First-principles data

With rSCAN, we obtain for L10 MnIr (space group P4/mmm) (+1.8% shear, axes [110] and [001]) a magnetic moment per atom of 0.00 Bohr magnetons per atom.